DFT results

[r2SCAN molecular dynamics] H-terminated Si(111) (initially one H per surface Si) with 7.8 H atoms per nm² replaced by Cl, recoil ejection of Cl from the surface, outward normal impulse on an outermost chlorine atom bound to 1 surface silicon atom, recoil energy 4.972 eV, one trajectory in a 1.15 nm² simulation cell at 0 K: kinetic energy of the Cl along the normal (at 10.26 fs) = 3.93 eV, kinetic energy of the Cl along the normal (at 23.04 fs) = 2.52 eV, kinetic energy of the Cl along the normal (at 39.4 fs) = 1.42 eV, kinetic energy of the Cl along the normal (at 57.49 fs) = 0.82 eV, kinetic energy of the Cl along the normal (at 85.31 fs) = 0.53 eV